Crystal & Case & Theory & Remark & Result \\
\hline
β-Si₃N₄(0001) slab carrying 6.0 OH and 6.0 NH surface groups per nm² & tetrakis(dimethylamido)hafnium adsorbed, simulation cell cross-section 1.50 nm² & r2SCAN+rVV10 & the slab has a lower form & nearest-neighbour distance from the molecule's N to surface H 1.76 Å; net charge of the adsorbed molecule by Bader charge analysis 0.15 e \\
Cu₂O(100) model of the Cu native oxide, with 5.6 bridging OH sites per nm² & tetrakis(dimethylamido)hafnium adsorbed on a full inhibitor layer of bis(dimethylamino)dimethylsilane (bound by SiMe2(NMe2)2 + H* → SiC4H12N* + C2H7N; 1.4 per nm²), simulation cell cross-section 1.43 nm² & r2SCAN+rVV10 & - & nearest-neighbour distance from the molecule's N to surface H 2.07 Å; z(Hf, precursor) − z(top heavy atom, undisturbed layer) 1.2 Å; net charge of the adsorbed molecule by Bader charge analysis 0.01 e \\
non-crystalline SiO₂ with 4.1 surface OH groups per square nanometer & tetrakis(dimethylamido)hafnium adsorbed on a full inhibitor layer of trimethoxy(propyl)silane (bound by Si(nPr)(OMe)3 + H* → SiC5H13O2* + CH4O; 2.8 per nm²), less one molecule per cell,, simulation cell cross-section 1.45 nm² & r2SCAN+rVV10 & one patch of a glass that a learned potential made; the slab has a lower form & nearest-neighbour distance from the molecule's N to surface H 1.67 Å; z(Hf, precursor) − z(top heavy atom, undisturbed layer) -0.5 Å; net charge of the adsorbed molecule by Bader charge analysis 0.11 e \\
NH₂/OH/NH-terminated amorphous Si₂N₂O (1.7, 3.4 and 3.4 groups/nm², respectively) & (dimethylamino)trimethylsilane adsorbed, simulation cell cross-section 1.18 nm² & r2SCAN+rVV10 & one patch of a glass that a learned potential made; the slab has a lower form & nearest-neighbour distance from the molecule's N to surface H 1.79 Å; net charge of the adsorbed molecule by Bader charge analysis 0.05 e \\
GaN(0001), with OH on three in four of the top Ga atoms and H2O on the rest & aniline adsorbed, 1.05 nm² cell & r2SCAN+rVV10 & the polar slab has an unscreened field; the slab has a lower form & nearest-neighbour distance from the molecule's N to surface H 1.82 Å; nearest-neighbour distance from the molecule's H to surface O 2.10 Å; net charge of the adsorbed molecule by Bader charge analysis 0.06 e \\